Calculated properties

We ran r²SCAN+rVV10 on Ba₂NiPt (#160) and found that its on-site magnetic moment m_Ni is 0.41 μ_B and its on-site magnetic moment m_Pt is 0.10 μ_B.
We ran r²SCAN+U+rVV10 on KAg₂MnBr₈ (#2) and found that its on-site magnetic moment m_Ag is -0.07 μ_B and its on-site magnetic moment m_Mn is 4.49 μ_B.
We ran r²SCAN+rVV10 on BiCrS₃ (#11) and found that its on-site magnetic moment m_Cr is 2.83 μ_B.
We ran r²SCAN+rVV10 on UHf₂S₆ (#12) and found that its on-site magnetic moment m_U is 1.84 μ_B.